Computed values

compound & system & functional & remark & result \\
\hline
bare rutile SnO2(110) & ordered monolayer of the phosphonic acid C7H9O3P (R-PO(OH)2 → RPO3H* + H*, R = benzyl, H* on a surface anion), Γ = 3.11 molecules nm⁻², 2/cell & rev-vdW-DF2 & sensitive to the slab's thickness; a proton has passed between the heads, so the equation gives their average form & mean number of adsorbate–substrate bonds 1.5 per molecule; average length of the bonds between the molecule's oxygen and surface tin 2.09 Å \\
bare Re(0001) & ordered monolayer of the thiol C6H6S (R-SH → RS* + ½ H2, R = phenyl), 5.08 molecules per nm², 2 per cell & rev-vdW-DF2 & - & mean number of adsorbate–substrate bonds 3 per molecule; average length of the bonds between the molecule's sulfur and surface rhenium 2.40 Å \\
bare Cu2O(111) & ordered monolayer of the phosphonic acid C4H11O3P (R-PO(OH)2 → RPO3H* + H*, R = butyl, H* on a surface anion), 4.84 molecules per nm², 3 per cell & rev-vdW-DF2 & a non-stoichiometric surface may be more stable; not every molecule is bonded to the surface; protons moved, so the layer isn't quite the equation's product; includes a rearrangement of the surface & mean number of adsorbate–substrate bonds 0.67 per molecule \\
bare Ir(111) surface & ordered monolayer of C6H6O (R-OH → RO* + ½ H2, R = phenyl), Γ = 5.24 molecules nm⁻², 2/cell & rev-vdW-DF2 & - & mean number of adsorbate–substrate bonds 1.5 per molecule; average length of the bonds between the molecule's oxygen and surface iridium 2.05 Å; adsorbate–surface C–Ir bond length 2.23 Å \\
bare Ag(111) surface & ordered monolayer of the carboxylic acid C8H8O2 (R-COOH → RCOO* + ½ H2, R = benzyl), Γ = 3.97 molecules nm⁻², 2/cell & rev-vdW-DF2 & - & mean number of adsorbate–substrate bonds 2.5 per molecule; average length of the bonds between the molecule's oxygen and surface silver 2.32 Å \\
bare W(110) surface & ordered monolayer of the carboxylic acid C11H5F17O2 (R-COOH → RCOO* + ½ H2, R = 1H,1H,2H,2H-perfluorodecyl), Γ = 2.83 molecules nm⁻², 1/cell & rev-vdW-DF2 & a carboxylate has bent over, and binds through its carbon too & mean number of adsorbate–substrate bonds 6 per molecule; average length of the bonds between the molecule's carbon and surface tungsten 2.49 Å \\
bare Cu(100) surface & ordered monolayer of C6H6O (R-OH → RO* + ½ H2, R = phenyl), Γ = 4.51 molecules nm⁻², 2/cell & rev-vdW-DF2 & - & mean number of adsorbate–substrate bonds 2 per molecule; average length of the bonds between the molecule's oxygen and surface copper 2.01 Å \\
bare Ta(110) & ordered monolayer of the phosphonic acid C2H7O3P (R-PO(OH)2 → RPO3H* + ½ H2, R = ethyl), 5.21 molecules per nm², 2 per cell & rev-vdW-DF2 & - & mean number of adsorbate–substrate bonds 3 per molecule; average length of the bonds between the molecule's oxygen and surface tantalum 2.27 Å \\
bare RuO2(110) & ordered monolayer of the phosphonic acid C6H7O3P (R-PO(OH)2 → RPO3H* + H*, R = phenyl, H* on a surface anion), 5.1 molecules per nm², 2 per cell & rev-vdW-DF2 & r2SCAN+rVV10's magnetism here may be an artefact; not every molecule is bonded to the surface; protons moved, so the layer isn't quite the equation's product; without spin, though the layer may be magnetic & mean number of adsorbate–substrate bonds 1 per molecule; average length of the bonds between the molecule's oxygen and surface ruthenium 2.10 Å \\
clean monoclinic ZrO2(-111) & ordered monolayer of the sulfonic acid C6H6O3S (R-SO3H → RSO3* + H*, R = phenyl, H* on a surface anion), Γ = 2.25 molecules nm⁻², 1/cell & rev-vdW-DF2 & - & mean number of adsorbate–substrate bonds 2 per molecule; average length of the bonds between the molecule's oxygen and surface zirconium 2.25 Å \\
clean monoclinic HfO2(001) & ordered monolayer of the thiol C7H8S (R-SH → RS* + H*, R = benzyl, H* on a surface anion), Γ = 3.79 molecules nm⁻², 2/cell & rev-vdW-DF2 & - & mean number of adsorbate–substrate bonds 2 per molecule; average length of the bonds between the molecule's sulfur and surface hafnium 2.75 Å \\
bare Ni(111) surface & ordered monolayer of the phosphonic acid C12H11O3P (R-PO(OH)2 → RPO3H* + ½ H2, R = biphenyl-4-yl), Γ = 3.21 molecules nm⁻², 1/cell & rev-vdW-DF2 & - & mean number of adsorbate–substrate bonds 2 per molecule; average length of the bonds between the molecule's oxygen and surface nickel 1.97 Å \\
bare Rh(111) surface & ordered monolayer of the phosphonic acid C2H7O3P (R-PO(OH)2 → RPO3H* + ½ H2, R = ethyl), Γ = 4.6 molecules nm⁻², 2/cell & rev-vdW-DF2 & - & mean number of adsorbate–substrate bonds 3 per molecule; average length of the bonds between the molecule's oxygen and surface rhodium 2.25 Å \\
bare (110)-oriented RuAl surface & ordered monolayer of the carboxylic acid C8H8O2 (R-COOH → RCOO* + ½ H2, R = benzyl), Γ = 3.19 molecules nm⁻², 2/cell & rev-vdW-DF2 & r2SCAN+rVV10's magnetism here may be an artefact; a ring has leant over, and binds through its carbons & mean number of adsorbate–substrate bonds 5.5 per molecule; adsorbate–surface O–Al bond length 1.95 Å; average length of the bonds between the molecule's carbon and surface ruthenium 2.28 Å; average length of the bonds between the molecule's oxygen and surface ruthenium 2.14 Å; adsorbate–surface C–Al bond length 2.38 Å \\